Task: estimate the optB88-vdW result for TaPd2 in I4/mmm.
Answer: density of electronic states g(E) within roughly 0.2 eV on either side of the Fermi level 0.532 states/eV per atom, ⟨vF⟩ 3.972 10⁵ m/s, modulus of rigidity (Hill average) 47.16 GPa, E_Hill 131.7 GPa, stiffness matrix element C11 239.9 GPa and stiffness matrix element C12 232.7 GPa

Task: estimate the r2SCAN+SOC result for the Al2Pd8Hf (001) surface in #71 (d_slab = 12.2 Å).
Answer: density of electronic states g(E) within roughly 0.2 eV on either side of the Fermi level 0.309 states/eV per atom

Task: estimate the hybrid DFT (HSE06) result for Pt2ScSi2 in #129.
Answer: density of electronic states g(E) within roughly 0.2 eV on either side of the Fermi level 0.384 states/eV per atom

Q: What does TASK give for a (0001) film of Au2Ag3 (about 12 Å thick ({111} on the underlying cubic axes))?
A: The density of electronic states g(E) within roughly 0.2 eV on either side of the Fermi level is 0.245 states/eV per atom.

Task: estimate the r2SCAN+SOC result for the Y2C (001) surface in #227 (d_slab = 7.7 Å).
Answer: density of electronic states g(E) within roughly 0.2 eV on either side of the Fermi level 0.589 states/eV per atom

Q: What does hybrid DFT (HSE06) give for the In2Zn4Zr3 (010) surface in #12 (d_slab = 8.8 Å)?
A: The density of electronic states g(E) within roughly 0.2 eV on either side of the Fermi level is 0.531 states/eV per atom.

Task: estimate the r2SCAN+SOC result for the Nb3TaC2 (010) surface in #31 (d_slab = 10.9 Å).
Answer: density of electronic states g(E) within roughly 0.2 eV on either side of the Fermi level 0.554 states/eV per atom

Q: What does v2-sregTM give for the (11-20) surface of CaPdCuZn in R3m (8.5 Å film)?
A: The density of electronic states g(E) within roughly 0.2 eV on either side of the Fermi level is 0.478 states/eV per atom.

Q: What does hybrid DFT (HSE06) give for a film, in (10-11) orientation, of Mo2W3Ta2 (around 11 Å in thickness, indices relative to the ordered structure's axes, outermost Ta exchanged for Nb)?
A: The density of electronic states g(E) within roughly 0.2 eV on either side of the Fermi level is 0.565 states/eV per atom.

Task: estimate the rMS-RPBEl result for the CuHfSiAs (100) surface in #129 (d_slab = 3.6 Å).
Answer: density of electronic states g(E) within roughly 0.2 eV on either side of the Fermi level 0.357 states/eV per atom

Q: What does hybrid DFT (HSE06) give for the Ti2Ge (101) surface in #140 (d_slab = 3.9 Å)?
A: The density of electronic states g(E) within roughly 0.2 eV on either side of the Fermi level is 0.507 states/eV per atom.

Q: What does DFT-PBEsol give for the (11-20) surface of Ca4Ag2ZnGa in R-3m (12.8 Å film)?
A: The density of electronic states g(E) within roughly 0.2 eV on either side of the Fermi level is 0.707 states/eV per atom.